Calculated properties

Sr2P4O12·6H2O (P-1) / r²SCAN / strontium electric field gradient (V_zz) 2.60 ×10²¹ V/m² / quadrupole asymmetry parameter for strontium 0.12 / unsigned quadrupole coupling constant (QCC) of Sr 19.1 MHz / highest pure quadrupole resonance frequency of strontium 3.19 MHz
CeYAc2O6 (P21/c, no. 14) / r2SCAN+U / yttrium electric field gradient (V_zz) -3.26 ×10²¹ V/m² / quadrupole asymmetry parameter for yttrium 1 / actinium electric field gradient (V_zz) -34.1 ×10²¹ V/m² / quadrupole asymmetry parameter for actinium 0.65